ZnMnBaF6 (P312, no. 149), neutral Xe(i), 27-atom cell; GW (G0W0 from r2SCAN); theoretical widest gap near the Fermi level 6.018 eV; theoretical gap between filled and empty levels 6.018 eV
ReBaF6 (R-3m, no. 166), Bi(Re), 1 in 8; DFT (r2SCAN); theoretical widest gap near the Fermi level 2.294 eV; theoretical gap between filled and empty levels 0.000 eV
InGaAl4As6 (Pm); DD-PBE0; theoretical widest gap near the Fermi level 1.652 eV; theoretical gap between filled and empty levels 1.652 eV
Ga8Se3S5 (P1, no. 1); PBE0; theoretical widest gap near the Fermi level 2.820 eV; theoretical gap between filled and empty levels 2.820 eV
SrO2 (Cmcm, no. 63), Ba(Sr), 12.5% Ba; evGW@r2SCAN; theoretical widest gap near the Fermi level 5.982 eV; theoretical gap between filled and empty levels 5.982 eV
Pt2Hf3Se10 (C2/m, no. 12); DFT (LDA); theoretical widest gap near the Fermi level 0.328 eV; theoretical gap between filled and empty levels 0.328 eV
Sr3Ti2SnO9 (P-3m1); hybrid DFT (HSE06); theoretical widest gap near the Fermi level 4.188 eV; theoretical gap between filled and empty levels 4.188 eV
BiGaTe2 (R-3m, no. 166), P(Te), 1 in 14; hybrid DFT (HSE06); theoretical widest gap near the Fermi level 0.249 eV; theoretical gap between filled and empty levels 0.000 eV
Sr2ZnO2I2 (C2/m), Se substituting for I, 1 in 12; hybrid DFT (HSE06); theoretical widest gap near the Fermi level 2.845 eV; theoretical gap between filled and empty levels 1.209 eV; net spin moment of the cell 1 μB; largest spin moment on one atom 0.586 μB
hexagonal CdLiBO3, Sb(Cd), 1 in 6; optB88-vdW; theoretical widest gap near the Fermi level 1.738 eV; theoretical gap between filled and empty levels 0.000 eV
Sr4In8O15N (Pm); hybrid DFT (HSE06); theoretical widest gap near the Fermi level 2.236 eV; theoretical gap between filled and empty levels 2.236 eV; largest spin moment on one atom 0.758 μB
Ga2Te2BrI (Cm); HSE06+D3(BJ); theoretical widest gap near the Fermi level 1.772 eV; theoretical gap between filled and empty levels 1.772 eV
GaAuAg2F6 (C2/m, no. 12); PBE0-1/3; theoretical widest gap near the Fermi level 4.370 eV; theoretical gap between filled and empty levels 4.370 eV
Ga2SrSe2Te2 (Cccm, no. 66), Cl(Se), 1 in 8; hybrid DFT (HSE06); theoretical widest gap near the Fermi level 1.742 eV; theoretical gap between filled and empty levels 0.000 eV
Pb2Cd2RbCs3 (Pm, no. 6), neutral v(Pb) (site 2 of 2), 32-atom cell; hybrid DFT (HSE06); theoretical widest gap near the Fermi level 0.367 eV
Al2MgO4 (Cmcm, no. 63), In(Al), 1 in 12; hybrid DFT (HSE06); theoretical widest gap near the Fermi level 6.489 eV; theoretical gap between filled and empty levels 6.489 eV